Calculated properties

Compound & Symmetry & Case & Method & Remark & Result & lab value \\
\hline
Y$_{12}$RuGe$_{8}$Si$_{3}$(001) & #38 & - & r2SCAN meta-GGA & on the second side of (001), next to Ru and Y & barrier to splitting adsorbed N2 in r2SCAN 1.13 eV; energy of N2's fragments side by side in r2SCAN -2.00 eV & - \\
CdInAlGeP$_{4}$ & #82 & Si$_{Al}$ & a hydrogen-like model (on r2SCAN's band mass) & a hydrogen-like estimate & defect's donor level, below the conduction-band bottom 0.02 eV; defect's deepest level, from the nearer band edge 0.02 eV & - \\
Ni2ZnGa & Fm-3m & - & r2SCAN meta-GGA & - & formation energy -0.33 eV per atom & - \\
Pt3B & Cm & - & r2SCAN meta-GGA & - & density 18.21 g/cm³; cohesive energy 6.03 eV/atom; states at Fermi level 0.346 per eV per atom & - \\
TiWMnCo$_{3}$Ge$_{3}$ & #31 & - & r2SCAN meta-GGA & - & formation energy -0.25 eV per atom & - \\
Cs$_{3}$Sc$_{8}$Th$_{3}$S$_{16}$ & #166 & - & DFT (PBEsol) & - & formation energy -1.90 eV per atom & - \\
4Hc-TaSe2 & P63mc & - & r2SCAN+rVV10 & - & density 8.41 g/cm³ & TaSe2 (α): density 8.6 g/cm³ \\
Sr$_{2}$Ca$_{4}$Bi$_{2}$MgSiO$_{6}$ & #63 & - & r2SCAN meta-GGA & - & net magnetic moment 0.00 μB per atom & - \\
Li$_{2}$TaNbO$_{4}$ & #187 & - & G0W0@r2SCAN (with r2SCAN's spin-orbit coupling added) & - & computed least direct gap by G0W0 with spin-orbit coupling 2.26 eV; computed excess of the least direct gap over the band gap by G0W0 with spin-orbit coupling 0.00 eV & - \\
ditungsten trinitride (W$_{2}$N$_{3}$) & #193 & (20$\bar{2}$3) slab & r2SCAN meta-GGA & - & surface energy 2.59 J/m² & - \\
B19 MoIr(100) & - & slab: large & r2SCAN meta-GGA & - & adsorption energy of F by r2SCAN -1.11 eV & - \\
Hf$_{16}$Ta$_{2}$CdGa$_{4}$C$_{12}$Bi$_{4}$ & #164 & - & r2SCAN+rVV10 & - & density 11.86 g/cm³; energy above competing phases 9 meV/atom; cohesive energy 7.00 eV/atom; states at Fermi level 0.24 per eV per atom & - \\
Ba$_{2}$RuO$_{6}$ & #225 & - & r2SCAN meta-GGA & - & density 5.78 g/cm³; energy above competing phases 127 meV/atom; cohesive energy 4.85 eV/atom & - \\
LaNiZn(210) & #62 & - & RPBE & on (210), next to La, Ni and Zn & barrier to splitting gaseous N2 in RPBE 0.59 eV; barrier to splitting adsorbed N2 in RPBE 0.82 eV; transition-state energy for splitting N2 in RPBE 0.59 eV; energy of N2's fragments side by side in RPBE -0.69 eV & - \\
Rb$_{2}$MgB$_{2}$O$_{5}$ & #5 & - & HSE06 hybrid DFT & - & computed least direct gap 5.03 eV & - \\
K$_{3}$Mn$_{2}$HfO$_{6}$ & #5 & v$_{O}^{0}$, O-rich growth conditions & r2SCAN+U & - & formation energy 4.32 eV & - \\